Simulation summary

compound  case  functional  remark  electron work function [eV]
TiSnS₂Se₂  isolated sheet, biaxial in-plane strain ε = +0.5%  DFT-LDA  -  6.11
RuFeCS  isolated sheet  DFT (PBEsol)  -  5.11
Hg₂Ga₂SSe₃  isolated sheet  hybrid DFT (HSE06)  doubtful: this k-mesh is coarse for a metal  6.34
VWMoS6  sheet  DFT-LDA  -  6.03
ZrSeTe  isolated sheet, biaxial in-plane strain ε = +1%  DFT-LDA  -  5.09
TiTe2  sheet  DFT (PBEsol)  -  4.87
TiReSe₄  isolated sheet  DFT (PBE)  -  5.27
MoVS₄  isolated sheet  DFT (r2SCAN)  -  6.12
GeSe2  sheet, on the lattice of TiSe2  DFT (PBE)  -  5.36
YZrCl₂  isolated sheet  DFT (r2SCAN)  doubtful  4.93
VWS₂Se₂  isolated sheet, uniaxial ΔL/L_0 = +1% along the in-plane direction orthogonal to a shortest lattice vector  DFT (PBE)  doubtful  5.80
TiMoSe2Te2  sheet  DFT (PBEsol)  doubtful  4.82
Cl  isolated sheet  hybrid DFT (HSE06)  doubtful: this k-mesh is coarse for a metal  6.47
Ni₂PClBr₂  isolated sheet, uniaxial ΔL/L_0 = -3% along the in-plane direction orthogonal to a shortest lattice vector  DFT (PBEsol)  doubtful  5.51
NbWS₄  isolated sheet  DFT-LDA  -  6.08
TaSe₂  isolated sheet  DFT (PBE)  -  5.39